First-principles data

cubic iron (#229), pure shear stress on the (123) plane in the [11-1] direction | r²SCAN (remark: the same calculation in PBEsol missed its lab check; functionals differ widely for this metal) | theoretical shear strength at the first true-stress peak 7.60 GPa
hexagonal ruthenium (#194), pure shear stress on the (0001) plane in the [2-1-10] direction | RPBE (remark: the same calculation in r2SCAN missed its lab check; in r2SCAN an instability sets in before the peak) | theoretical shear strength at the first true-stress peak 17.6 GPa